First-principles data

compound  space group  theory  remark  result
HfIr3B4  P6_3/m  HSE06 with spin–orbit coupling  -  intrinsic σ/τ along the a axis at 300 K 91 ×10¹⁸ per Ω m s; intrinsic σ/τ along the a axis at 600 K 84 ×10¹⁸ per Ω m s; intrinsic σ/τ along the a axis at 900 K 78 ×10¹⁸ per Ω m s; σc/τ (undoped, 300 K) 240 ×10¹⁸ per Ω m s; σc/τ (undoped, 600 K) 240 ×10¹⁸ per Ω m s; σc/τ (undoped, 900 K) 240 ×10¹⁸ per Ω m s
WCoB  Pnma  r2SCAN with spin–orbit coupling  The undoped crystal's own electrons and holes change the coefficient by 10 μV/K or more up to 10²¹ per cm³ at 300 K, up to 10²¹ at 600 K and up to 10²¹ at 900 K, and the second set's often at heavier doping and lower temperature too. Those values, of which some even have their sign reversed, hang on the overlap, and on giving electrons and holes the same relaxation time. r2SCAN can close a real gap. HSE06 gives these bands no gap  intrinsic conductivity normalised by the relaxation time τ at 300 K 66 ×10¹⁸ per Ω m s; intrinsic conductivity normalised by the relaxation time τ at 600 K 69 ×10¹⁸ per Ω m s; intrinsic conductivity normalised by the relaxation time τ at 900 K 75 ×10¹⁸ per Ω m s